Calculations on Al$_4$CoY$_2$Ge$_2$ (I4/mmm, No. 139) with DFT (r2SCAN) yield a ρ of 4.94 g/cm^3, an E$_{hull}$ (compound itself excluded from the hull) of -53 meV per atom, an E$_{coh}$ per atom of 4.58 eV atom⁻¹ and a N(E$_F$) of 0.20 per eV per atom.

Calculations on SnCdAg$_2$SeS$_3$ (Cm, No. 8) with HSE06 with spin-orbit coupling where it matters, at 300 K yield a hole density-of-states effective mass (HSE06) of 1.05 m_e.

With DFT (r2SCAN), we obtain for NiLi$_3$Sb$_4$O$_{12}$ (P1, No. 1) a modulus of rigidity of 96 GPa and an E of 237 GPa.

With DFT (r2SCAN), we obtain for ThCo2Ni3 (Cmmm) a heat of formation of -0.2 eV atom⁻¹.

Calculations on Pd$_5$Mn (Cmmm, No. 65) with DFT (r2SCAN) yield a bulk elastic modulus of 170 GPa.

Calculations on SbAsTe$_3$ (C2/m, No. 12) with hybrid DFT (HSE06) yield a computed direct gap E$_g$^dir of 0.64 eV and a computed energy gap including spin-orbit interaction of 0.35 eV.

Calculations on Sn$_4$Ti$_5$ (P6$_3$/mcm, No. 193) with DFT (r2SCAN) yield a modulus of rigidity of 68 GPa and an E of 171 GPa.

Calculations on NiPt$_2$Ge (Fmmm, No. 69) with DFT (r2SCAN) yield a ρ of 15.61 g/cm^3, an E$_{hull}$ (compound itself excluded from the hull) of 16 meV per atom, an E$_{coh}$ per atom of 5.29 eV atom⁻¹ and a N(E$_F$) of 0.25 per eV per atom.

Calculations on the (0001) surface plane of GaTa$_2$C MAX phase with DFT (r2SCAN) yield a γ$_{surf}$ of 2.5 J/m^2.

With the study of doping limits (r²SCAN, against HSE06's band edges), we obtain for arsenopyrite-type RhP$_2$ an n-type doping limit below the CBM of -0.88 eV and a p-type Fermi level limit above E$_v$ of -1.17 eV.

With DFT (r2SCAN), we obtain for the (10-1) surface plane of PdSr$_2$Na (C2/m, No. 12) a work function Φ of 2.4 eV.

With r²SCAN+rVV10, we obtain for SrNbO4 (P-1) a ρ of 4.44 g/cm^3, an E$_{hull}$ (compound itself excluded from the hull) of 91 meV per atom and an E$_{coh}$ per atom of 6.22 eV atom⁻¹.

Calculations on the (001) surface of YZr2Ga (P4/mmm) with r²SCAN+rVV10 yield a γ$_{surf}$ of 1.5 J/m^2.

With DFT (r2SCAN), we obtain for Mg2ZnN2 (I4/mmm) a ρ of 3.97 g/cm^3, an E$_{hull}$ (compound itself excluded from the hull) of 62 meV per atom and an E$_{coh}$ per atom of 3.50 eV atom⁻¹.

With r²SCAN+rVV10, we obtain for the (021) surface plane of SnAu$_2$Se$_3$ (Cc, No. 9) (remark: may be polar) a γ$_{surf}$ of 0.4 J/m^2.

Calculations on the (001) surface plane of Rh$_4$HfCaSi$_4$ (P4/mmm, No. 123) with DFT (r2SCAN) yield a γ$_{surf}$ of 1.4 J/m^2.

With DFT (r2SCAN), we obtain for the (121) surface plane of Al$_4$Si (I4/m, No. 87) a work function Φ of 4.0 eV.

Calculations on the (101) surface plane of Rh$_5$Fe$_{11}$ (P4/mmm, No. 123) with DFT (r2SCAN) yield a γ$_{surf}$ of 2.4 J/m^2.

With DFT (r2SCAN), we obtain for the (11-20) surface plane of AlScY (P6$_3$/mmc, No. 194) a γ$_{surf}$ of 1.2 J/m^2.

With DFT (r2SCAN), we obtain for L12 Mn$_3$Sb (Pm-3m, No. 221) a max. atomic moment of 4.00 μ_B, a spontaneous magnetization of 0.57 T, an absolute value of the spin polarization at E$_F$ of 49 % and a FM stabilisation energy against the most favourable competing order of -119 meV per magnetic atom.

Calculations on AlAg$_2$Ca$_2$ (Immm, No. 71) with DFT (r2SCAN) yield a ρ of 4.48 g/cm^3, an E$_{hull}$ (compound itself excluded from the hull) of -8 meV per atom, an E$_{coh}$ per atom of 3.04 eV atom⁻¹ and a N(E$_F$) of 0.40 per eV per atom.

Calculations on monticellite (MgCaSiO$_4$) with r²SCAN+rVV10 yield a bulk elastic modulus of 114 GPa. In the lab, it shows a bulk modulus of 113 GPa (monticellite, 300 K).

Calculations on Zn$_{15}$Sr$_2$Li$_2$ (R-3m, No. 166) with DFT (r2SCAN) yield a mean atomic volume of 17 Å³/atom.

With r²SCAN+rVV10, we obtain for Ag$_2$H$_3$C$_6$O$_4$SCl (P2$_1$/c, No. 14) a computed band gap of 2.1 eV.